First-principles data

According to PBE, γ-AsLi3O4 ((001) plane strained biaxially by +1.5%, remaining dimensions unchanged) (remark: doubtful: the differences between the cells may be largely numerical noise or rounding) has a m_e* of 0.62 m0. At the vdW-DF level, AlGaInO6Sc [R3, rhombohedral] shows a m_e* of 0.36 m0. According to PBE, AlGaN4Sc2 [R3m, rhombohedral] (at p = 3 GPa) has a m_e* of 0.38 m0. At the r2SCAN level, MgSn2O5 [Cmcm] shows a m_e* of 0.29 m0. According to r2SCAN+rVV10, NiO2Zn [P1, triclinic] has a m_e* of 0.26 m0. According to PBEsol, AlInO3 [R3c] has a m_e* of 0.28 m0. At the revPBE+D3(BJ) level, AlGa2InO6 [Cm, monoclinic] shows a m_e* of 0.25 m0. At the r2SCAN level, Al2LaLuO6 [P21/c, monoclinic] shows a m_e* of 1.46 m0.